Formula & Symmetry & Case & Theory & Result \\
\hline
Hf5 Pb1 & Cmmm & - & r²SCAN & density 13.59 g/cm³; mean distance to the nearest neighbour 3.075 Å; lattice constant a 4.387 Å; lattice constant b 14.21 Å; lattice constant c 4.310 Å; mean distance from the Hf site to its first shell of neighbours 3.298 Å \\
Ge2 La1 Pt2 Zr1 & P$\bar{3}$m1 & - & r²SCAN & formation energy -1.12 eV/atom \\
Au3 Ca2 Ga4 Ni1 & P$\bar{4}$m2 & biaxial ε$_∥$ = +2.4%, (100) plane & r²SCAN & volume 19.6 Å³/atom \\
C$_5$H$_4$N$_2$O$_3$Se$_2$ & P$\bar{1}$ & - & r2SCAN+D3(BJ)-ATM & electron effective mass 2.52 m_e \\